Simulation summary

Compound & Symmetry & Method & Electron effective mass [m_e] \\
\hline
NaCa3Sb2H & Immm & r2SCAN+rVV10 & 0.65 \\
rhombohedral ordered TlIn$_{0.5}$Ga$_{0.5}$Cl$_3$ & R$\bar{3}$ & r2SCAN+rVV10 & 0.53 \\
monoclinic Y$_4$N$_2$Te$_2$Se & C2/m & DFT (r2SCAN) & 0.59 \\
SrCu2O2 & I41/amd & DFT (r2SCAN) & 0.46 \\
monoclinic CuZn$_2$SeO$_6$ & C2/c & DFT (r2SCAN) & 0.35 \\
monoclinic Ag$_5$Zn$_2$F$_{12}$ & C2/m & DFT (r2SCAN) & 3.20 \\
monoclinic Ca$_2$H$_3$B$_5$O$_{11}$ & C2 & DFT (r2SCAN) & 0.62 \\
monoclinic Ba$_2$AsN$_2$ & C2/m & r2SCAN+rVV10 & 0.61 \\
triclinic In$_2$F$_3$ & P$\bar{1}$ & DFT (r2SCAN) & 0.24 \\
Co4SnS8 & F-43m & DFT (r2SCAN) & 0.40 \\
monoclinic AgRhF$_6$ & P2$_1$/c & DFT (r2SCAN) & 4.40 \\
Ba3H2As4O14 & C2/c & DFT (r2SCAN) & 0.53 \\
hexagonal La$_3$AgGeTe$_7$ & P6$_3$ & r2SCAN+rVV10 & 0.40 \\
CsVSbI6 & P312 & r2SCAN+U+rVV10 & 2.30 \\
monoclinic Li$_5$PuO$_5$ & C2/m & DFT (r2SCAN) & 43.00 \\
rhombohedral In$_2$GaVO$_6$ & R3 & r2SCAN+U & 0.34 \\